DFT results

* scheelite strontium tungstate, copper replacing tungsten, 1 in 8: PBEsol ΔE_sub 12.9 eV